{"compound": "rhombohedral LiAgTa2Se6", "space_group": "R3", "method": "MACE-MPA-0 (machine-learned potential)", "elastic constant C11 [GPa]": 57.00, "elastic constant C12 [GPa]": 45.24, "elastic constant C13 [GPa]": 33.85, "elastic constant C33 [GPa]": 72.72, "elastic constant C44 [GPa]": 0.23}